We ran LAK ΔSCF on r2SCAN geometries on an O atom (neighbours Zn at 1.94 Å (which has 3 O), Zn at 1.97 Å (4 O), Zn at 1.99 Å (3 O), Zn at 2.03 Å (4 O); 2.61 Å from the defect) at an O vacancy (charge 0; the missing O was bonded to 2 In and 2 Zn; nearest metals In at 1.7 Å, Zn at 1.7 Å, In at 2.4 Å, Zn at 2.7 Å and Zn at 3.1 Å) in amorphous multicomponent oxide with In, Ga and Zn cations in a mole ratio of 5:1:6 (remark: not checked against measurements; a learned potential made the glass) and found that its XPS chemical shift ΔEb of the O 1s level relative to its mean in the defect-free film is 0.34 eV. We ran HSE06 ΔSCF on r2SCAN geometries on the O atom (of those within 4 Å) whose 1s level changes most at interstitial H (charge -1) in amorphous In-Zn oxide (In:Zn = 1:5) (remark: not checked against measurements; a learned potential made the glass; without the cell's charged background, about 0.2 eV higher per unit of positive charge; some sites aren't minima in HSE06; some sites include a lasting rearrangement of the glass; most sites probably have a lower form) and found that its average O 1s chemical shift from the mean oxygen binding energy in the defect-free film (24 sites) is -0.16 eV, its lowest O 1s core-level shift among 24 sites, relative to the mean O 1s binding energy of the defect-free film is -0.99 eV, its O 1s chemical shift with respect to the average O 1s binding energy in the defect-free film, highest of 24 sites is 0.54 eV, its O 1s core-level shift (CLS) from the mean O 1s binding energy of the defect-free film, averaged over the 3 sites with 1 In and 2 Zn nearest neighbours is -0.69 eV, its O 1s core-level shift (CLS) from the mean O 1s binding energy of the defect-free film, averaged over the 8 sites with 1 In and 3 Zn nearest neighbours is -0.06 eV and its O 1s BE shift vs. the defect-free film's O mean (average of the 7 sites with 4 Zn as bonded neighbors) is -0.18 eV. When an O atom (bonded to 4 Al at 1.84 to 1.90 Å; 4.4 Å from the defect's centre; 3.5 Å into the amorphous Al2O3 from the interface) at an O vacancy (charge +2; 5.1 Å into the amorphous Al2O3 from the interface) in a stack of amorphous HfO2/amorphous Al2O3 heterostructure is calculated with PBEsol ΔSCF on HSE06 geometries (remark: atoms' shifts narrowly missed their lab check; one small model of the interface; includes a wider rearrangement of the stack), the O 1s core-level shift with respect to the mean binding energy in the interior of a-Al2O3 without the defect is 1.97 eV, the initial-state O 1s CLS vs. the mean line of the defect-free a-Al2O3 interior is 1.80 eV and the final-state contribution to the O 1s core-level shift relative to the mean line inside defect-free amorphous Al2O3 is 0.17 eV. We ran LAK ΔSCF on r2SCAN geometries on an O atom (neighbours Ga at 1.83 Å (which has 4 O), Ga at 1.86 Å (4 O), In at 2.27 Å (5 O); 3.31 Å from the defect) at an O vacancy (charge 0; the missing O was bonded to 3 Ga; nearest metals Ga at 1.7 Å, Ga at 2.2 Å, Ga at 2.2 Å, Ga at 3.4 Å and Ga at 3.5 Å) in amorphous InGaO_x (In/Ga = 1/5) (remark: not checked against measurements; a learned potential made the glass; includes a lasting rearrangement of the glass) and found that its XPS chemical shift ΔEb of the O 1s level relative to its mean in the defect-free film is 0.27 eV. When an O atom (bonded to 3 Si at 1.80 to 1.86 Å; 4.7 Å from the defect's centre; 4.7 Å into the amorphous SiO2 from the other interface) at an O vacancy (charge +2; 4.6 Å into the amorphous SiO2 from the interface) in a stack of o-Hf0.5Zr0.5O2(100)/a-SiO2 heterostructure is calculated with PBEsol ΔSCF on HSE06 geometries (remark: atoms' shifts narrowly missed their lab check; one small model of the interface; the alloy is an ordered stand-in; atoms move off their sites; not converged with the cell's size), the O 1s BE shift vs. the same atom without the defect is 2.54 eV and the O 1s initial-state shift referenced to the same atom without the defect is 3.00 eV. We ran HSE06 ΔSCF on r2SCAN geometries on an O atom (of a hydroxyl; neighbours Zn at 2.05 Å (which has 4 O), Zn at 2.06 Å (4 O), Zn at 2.09 Å (4 O); H at 1.005 Å; 1.0 Å from the defect) at interstitial H (charge +1; as a hydroxyl; nearest metals Zn at 2.3 Å, Zn at 2.4 Å, Zn at 2.8 Å, Zn at 2.9 Å and In at 2.9 Å) in amorphous multicomponent oxide with In, Ga and Zn cations in a mole ratio of 1:3:6 (remark: a learned potential made the glass; without the cell's charged background, about 0.2 eV higher per unit of positive charge) and found that its XPS chemical shift ΔEb of the O 1s level relative to its mean in the defect-free film is 1.38 eV. When an O atom (bonded to 1 Si at 1.60 Å and 2 Hf at 2.24 to 2.27 Å; 3.6 Å from the defect's centre; at the interface) at interstitial H (charge +1; 3.3 Å into the amorphous SiO2 from the interface) in a stack of (001)-oriented monoclinic HfO2 on amorphous SiO2 is calculated with HSE06 ΔSCF (remark: atoms' shifts narrowly missed their lab check; one small model of the interface), the O 1s BE shift vs. the same atom without the defect is 0.84 eV. When an O atom (bonded to 2 Al at 1.75 to 1.84 Å and 1 In at 2.23 Å; 1.3 Å into the amorphous Al2O3 from the interface) in a stack of amorphous Al2O3/amorphous InGaZn4O7 heterostructure is calculated with PBEsol ΔSCF on HSE06 geometries (remark: atoms' shifts narrowly missed their lab check; one small model of the interface), the O 1s chemical shift from the average binding energy in the bulk-like region of the amorphous Al2O3 is -0.35 eV, the O 1s binding-energy shift in the initial-state approximation, referenced to the mean line inside the amorphous Al2O3 layer is 0.10 eV and the final-state part of the O 1s CLS (vs. a-Al2O3 interior mean) is -0.45 eV. We ran HSE06 ΔSCF on an O atom (bonded to 3 Al at 1.76 to 2.04 Å; 2.1 Å from the defect's centre; 3.1 Å into the amorphous Al2O3 from the interface at the Ga face (0001) of Al0.25Ga0.75N) at an O vacancy (charge +2; 3.6 Å into the amorphous Al2O3 from the interface at the Ga face (0001) of Al0.25Ga0.75N) in a stack of Al2O3/Al0.25Ga0.75N(0001) interface (remark: atoms' shifts narrowly missed their lab check; one small model of the interface; the glass has partly ordered; includes a wider rearrangement of the stack) and found that its O 1s BE shift vs. the same atom without the defect is 1.04 eV. When a substitutional Hf impurity at the La site complexed with a substitutional Zr impurity at the La site in hexagonal lanthanum sesquioxide (No. 164) (charge 0, on the O site with 4 La at 2.37 to 2.45 Å, atom: O with 1 Hf at 2.08 Å, 1 Zr at 2.18 Å and 2 La at 2.48 to 2.49 Å, 2.1 Å from the defect) is calculated with HSE06 ΔSCF on r2SCAN geometries (remark: such values missed their lab check), the O 1s core-level shift relative to the same site in the perfect crystal is 0.29 eV and the ΔEB(O 1s) relative to the perfect-crystal O site average is 0.42 eV. When an O atom (neighbours Ga at 1.87 Å (which has 4 O), Zn at 2.00 Å (4 O), Zn at 2.01 Å (4 O), In at 2.23 Å (3 O); 3.14 Å from the defect) at an O vacancy holding one H (charge -1; as H on metal; the missing O was bonded to 2 In and 2 Zn; nearest metals Zn at 1.8 Å, Zn at 1.9 Å, In at 2.4 Å, In at 3.1 Å and Zn at 3.5 Å) in amorphous multicomponent oxide with In, Ga and Zn cations in a mole ratio of 2:1:3 is calculated with r2SCAN ΔSCF (remark: not checked against measurements; a learned potential made the glass; the structure isn't a minimum in HSE06; it may ionize in a larger cell; metals trap two of the electrons, and in HSE06 such forms are almost never as stable as charge +1; without the cell's charged background, about 0.2 eV higher per unit of positive charge), the XPS chemical shift ΔEb of the O 1s level relative to its mean in the defect-free film is -0.02 eV. When an O atom (neighbours Ga at 1.86 Å (which has 4 O), Ga at 2.04 Å (5 O), Zn at 2.14 Å (5 O), In at 2.41 Å (6 O); 2.33 Å from the defect) at an O vacancy (charge +2; the missing O was bonded to 2 Ga and 1 Zn; nearest metals Ga at 2.0 Å, Zn at 2.2 Å, Ga at 2.2 Å, Ga at 2.9 Å and Ga at 2.9 Å) in amorphous multicomponent oxide with In, Ga and Zn cations in a mole ratio of 1:3:2 is calculated with HSE06 ΔSCF on r2SCAN geometries (remark: not checked against measurements; a learned potential made the glass; without the cell's charged background, about 0.2 eV higher per unit of positive charge), the XPS chemical shift ΔEb of the O 1s level relative to its mean in the defect-free film is 0.51 eV. We ran PBEsol ΔSCF on HSE06 geometries on an O atom (bonded to 1 H at 0.97 Å and 2 In at 2.10 to 2.22 Å; bonded to the added H; 3.0 Å into the amorphous In2O3 from the interface) at Al on In's site with added H (charge +1; 3.5 Å into the amorphous In2O3 from the interface) in a stack of amorphous HfO2/amorphous In2O3 heterostructure (remark: atoms' shifts narrowly missed their lab check; one small model of the interface; includes a wider rearrangement of the stack) and found that its O 1s BE shift vs. the same atom without the defect is 1.87 eV, its O 1s initial-state shift referenced to the same atom without the defect is 1.03 eV and its final-state term of ΔEB(O 1s) relative to the same atom in the defect-free model is 0.84 eV. When an O atom (neighbours Ga at 1.86 Å (which has 4 O), Zn at 1.92 Å (4 O), In at 2.09 Å (6 O); 2.47 Å from the defect) at an O vacancy holding two H (charge 0; as two H on metals; the missing O was bonded to 1 In and 2 Ga; nearest metals Ga at 2.0 Å, Ga at 2.2 Å, In at 2.7 Å, In at 3.4 Å and In at 3.6 Å) in amorphous In-Ga-Zn oxide (In:Ga:Zn = 3:1:1) is calculated with LAK ΔSCF on r2SCAN geometries (remark: not checked against measurements; a learned potential made the glass), the XPS chemical shift ΔEb of the O 1s level relative to its mean in the defect-free film is -0.24 eV. We ran HSE06 ΔSCF on r2SCAN geometries on an O atom (neighbours Ga at 1.81 Å (which has 4 O), Zn at 2.06 Å (3 O), In at 2.44 Å (6 O), In at 2.44 Å (6 O); 3.13 Å from the defect) at an O vacancy with one H 2.1 Å away (charge -1; as H on metal; the missing O was bonded to 3 In and 1 Zn; the metals nearest to the vacant site are Zn at 1.7 Å, In at 1.7 Å, In at 2.1 Å, In at 2.6 Å and Zn at 3.6 Å) in amorphous multicomponent oxide with In, Ga and Zn cations in a mole ratio of 2:1:2 (remark: not checked against measurements; a learned potential made the glass; it may ionize in a larger cell; metals trap two of the electrons, and in HSE06 such forms are almost never as stable as charge +1; without the cell's charged background, about 0.2 eV higher per unit of positive charge) and found that its XPS chemical shift ΔEb of the O 1s level relative to its mean in the defect-free film is 0.11 eV. When an O atom (of a hydroxyl; neighbours Zn at 2.09 Å (which has 5 O), In at 2.13 Å (5 O), In at 2.49 Å (5 O); H at 1.002 Å; 1.0 Å from the defect) at interstitial H (charge -1; as a hydroxyl; nearest metals Zn at 2.3 Å, Zn at 2.4 Å, In at 2.5 Å, Zn at 2.7 Å and Ga at 2.8 Å) in amorphous multicomponent oxide with In, Ga and Zn cations in a mole ratio of 5:1:3 is calculated with r2SCAN ΔSCF (remark: a learned potential made the glass; the structure isn't a minimum in HSE06; it may ionize in a larger cell; metals trap two of the electrons, and in HSE06 such forms are almost never as stable as charge +1; includes a lasting rearrangement of the glass; without the cell's charged background, about 0.2 eV higher per unit of positive charge), the XPS chemical shift ΔEb of the O 1s level relative to its mean in the defect-free film is 1.26 eV.